According to ωB97M-V//r2SCAN+rVV10, the reaction [C4H9O3P]H* + Hf(OtBu)4 → [C4H9O3P]Hf(OtBu)3* + tBuOH (Hf(OtBu)4 = tetrakis(tert-butoxo)hafnium) at a full inhibitor layer of butylphosphonic acid (bound by BuPO3H2 + OH* → PC4H10O3* + H2O; 3.3 per nm²), less one molecule per cell, on amorphous HfO$_{2}$ surface bearing 6.7 OH groups per nm² (1.19 nm² cell) (remark: not checked against measurements; crowded by its periodic images; one patch of a glass that a learned potential made) has an activation barrier relative to the adsorbed state of 0.78 eV.

According to r2SCAN+rVV10, the reaction OH* + BuNH2 → C4H10N* + H2O (BuNH2 = butylamine) on methylated amorphous SiO2 (a model of SiOCH), with 2.8 Si-CH3 and 1.4 OH per nm² (1.45 nm² cell) (remark: this method missed its lab check on barriers; one patch of a glass that a learned potential made; the slab may have a lower form) has an activation barrier relative to the adsorbed state of 1.54 eV and a transition-state energy referenced to the reactants at infinite separation of 0.49 eV.

At the r2SCAN+rVV10 level, the reaction aniline → NHPh* + H* (by N-H scission) on clean RuO$_{2}$(110) (1.18 nm² cell) (remark: this method missed its lab check on barriers; r2SCAN+rVV10's magnetism here may be an artefact) shows an activation barrier relative to the adsorbed state of 0.38 eV and a transition-state energy referenced to the reactants at infinite separation of -2.12 eV.

At the HSE06-D3(BJ)//r2SCAN+rVV10 level, the reaction aniline → NHPh* + H* (by N-H scission) on bare amorphous Al$_{2}$O$_{3}$ surface (1.11 nm² cell) (remark: r2SCAN+rVV10 missed its lab check on barriers; one patch of a glass that a learned potential made) shows an activation barrier relative to the adsorbed state of 0.95 eV and a transition-state energy referenced to the reactants at infinite separation of -0.92 eV.

At the RPBE//r2SCAN+rVV10 level, the reaction Ga(CH3)3(g) + H* → Ga(CH3)2* + CH4(g) (exchange with a surface group; the two bonds swap partners) at a surface Si atom on (001)-oriented silicon with a chemisorbed hydrogen adlayer (2×1 reconstruction) (2.36 nm² cell) (remark: not checked against measurements) shows an activation energy E$_{a}$ measured from the adsorbed state of 1.18 eV, an E(TS) − E(separated reactants) of 1.44 eV, a reverse energy barrier from the product state before desorption of 1.82 eV and an overall ΔE‡ including the desorption step (greatest rise from any state to any that follows it) of 1.44 eV.

According to rev-vdW-DF2//r2SCAN+rVV10, the reaction Ru(dmbd)(CO)3 → Ru(dmbd)(CO)2* + CO* (Ru(dmbd)(CO)3 = tricarbonyl(2,3-dimethylbutadiene)ruthenium) on bare Mo(110) slab (1.12 nm² cell) (remark: r2SCAN+rVV10 missed its lab check on barriers; a lower path may exist) has an activation barrier relative to the adsorbed state of 0.44 eV and a transition-state energy referenced to the reactants at infinite separation of -4.63 eV.

According to rev-vdW-DF2//r2SCAN+rVV10, the etch step *TaCl + *Cl → TaCl2(g) (the Ta is an adatom, and takes Cl from the terrace) on Cl-covered Ta(110) (3.3 Cl atoms per nm² on the terrace) (1.23 nm² cell) (remark: not checked against measurements) has an E$_{a}$ of 0.34 eV and a transition-state energy relative to the adsorbed products of 0.49 eV.

According to HSE06-D3(BJ)//r2SCAN+rVV10 with a CCSD(T) cluster correction, the reaction GeH3SiH3(g) + H* → SiH3* + GeH4(g) (exchange with a surface group; the two bonds swap partners) at a surface Ge atom next to Ge on (001)-oriented silicon with a chemisorbed hydrogen adlayer (2×1 reconstruction) (2.36 nm² cell) (remark: not checked against measurements) has an activation energy E$_{a}$ measured from the adsorbed state of 2.57 eV, an E(TS) − E(separated reactants) of 2.09 eV, a reverse energy barrier from the product state before desorption of 2.69 eV and an overall ΔE‡ including the desorption step (greatest rise from any state to any that follows it) of 2.57 eV.